| Crystal | Space group | Case | Theory | Remark | Result |
|---|---|---|---|---|---|
| TiV6Mo5 | Cmmm | (010)-oriented surface, 12.9 Å film | DFT (r2SCAN) | - | density of states within about 0.2 eV of the Fermi level 1.107 states/eV per atom |
| Sn2Si5CGe6 | P1 | neutral missing Si atom (site 2 of 3), 42-atom cell, from the pure elements | DFT-PBEsol | doubtful | defect formation energy 1.9 eV |
| BiTaO4 | P-1 | Pt at the Bi position (site 2 of 2), 1 in 4 | DFT (LDA) | - | net spin moment of the cell 0.998 μB; largest spin moment on one atom 0.468 μB |
| CdZn2O3 | Fmmm | - | DFT-PBEsol | doubtful: it relaxed to a cell whose proportions differ from the given one's by over 8% | computed band gap 0.0 eV |
| BaSr2Mn2Si4O14 | C2 | - | r2SCAN+rVV10 | - | largest spin moment on one atom 3.429 μB |
| ScAsTe | Pnma | - | MACE-MPA-0 (machine-learned potential) | - | bulk modulus 58 GPa |
| PtPd12Bi3 | P4/mmm | neutral Pt antisite on the Pd site (site 3 of 5), 32-atom cell | optB88-vdW | - | density of states within about 0.4 eV of the Fermi level 0.785 states/eV per atom |
| In3Ga3P2SbAs3 | P1 | - | MACE-MPA-0+D3(BJ) (machine-learned potential) | - | shear modulus (Hill average) 26.65 GPa; Young's modulus (Hill average) 70.15 GPa; highest zone-centre vibration of the computed cell 324.9 cm⁻¹; energy of mixing from In3Ga3P2Sb4 and In3Ga3P2As4 in the C222 structure 7.193 meV/atom; Poisson's ratio (Hill average) 0.316; Vickers hardness (empirical estimate) 4.025 GPa |